First-principles data

Formula & Symmetry & experiment & Functional & ΔH_f [eV per atom] \\
\hline
Mg₂Ti₃C₂O₃ & R3̄m, rhombohedral & - & DFT-r2SCAN & -2.2 \\
Ru₅Si₃ & Pbam, orthorhombic & - & DFT-r2SCAN & -0.5 \\
HfN & P63/mmc & HfN (cubic, Fm-3m): formation enthalpy = -88.24 kcal/mol & DFT-r2SCAN & -1.9 \\
Nd2SmGa5O12 & I41/acd & - & DFT-r2SCAN & -2.8 \\
Ag₂Hg₂AsI₂Br & P4̄m2, tetragonal & - & DFT-r2SCAN & -0.2 \\
Li₄Cu₂Te₃ & P3̄m1, trigonal & - & r2SCAN+D4 & -0.7 \\
ZrSnO₄ & Cmmm, orthorhombic & - & DFT-r2SCAN & -2.8 \\
NaCr₂RhO₈ & C2/m, monoclinic & - & r2SCAN+U & -1.6 \\
VMnCo4Ge2 & I41/amd & - & DFT-r2SCAN & -0.3 \\
Cs₃YBiSb & Pbcm, orthorhombic & - & DFT-r2SCAN & -0.8 \\
Cu₂Pd₃O₅ & P4₂/m, tetragonal & - & r2SCAN+U & -0.7 \\
MgNi₃Ge₂ & P6mm, hexagonal & - & DFT-PBEsol & -0.4 \\
Cs2Zn3SnTe6 & C2/c & - & r2SCAN+rVV10 & -0.7 \\
Y₄ZrIr₂ & C2/c, monoclinic & - & DFT-r2SCAN & -0.7 \\
Ca₃Y₂Te₂SeS₂ & R3m, rhombohedral & - & DFT-r2SCAN & -2.1 \\
Ca2TeBrCl & R3m & - & HSE06+D3 & -2.2 \\
BaSO₄ & Pnma, orthorhombic & formation enthalpy = -1473.2 kJ/mol (298 K) & r2SCAN+rVV10 & -2.5 \\
Ba₃Si₄C₂ & Ibam, orthorhombic & - & DFT-r2SCAN & -0.4 \\
ScTaO₄ & Cmmm, orthorhombic & - & DFT-r2SCAN & -3.4 \\
RuTeSe & Pmn21 & - & DFT-r2SCAN & -0.4 \\
SnW₃O₉ & P6/mmm, hexagonal & - & DFT-r2SCAN & -2.1 \\
Zr5Al2AsN & C2/c & - & DFT-r2SCAN & -1.0 \\
NiHfO3 & R3c & - & r2SCAN+U & -2.8 \\
cubic double perovskite Sr₂AlTaO₆ & - & - & DFT-r2SCAN & -3.4 \\
Ge₁₁Si₃Se₂₀S₈ & P222, orthorhombic & - & HSEsol & -0.4 \\
AuScTe₂ & R3m, rhombohedral & - & DFT-HSE06 & -0.9 \\
K₃CuO₂ & Pnnm, orthorhombic & - & r2SCAN+U & -1.2 \\
ZnSc4Ge3O4 & P-4m2 & - & DFT-PBEsol & -2.1 \\
Ni2Be6Si & I41/amd & - & DFT-r2SCAN & -0.3 \\
PtGaIrSiS2 & P21 & - & DFT-HSE06 & -0.7 \\
Mo₆IrGe & Pm3̄, cubic & - & DFT-r2SCAN & -0.1 \\
LiTiPtTl & F4̄3m, cubic & - & r2SCAN+rVV10 & -0.5 \\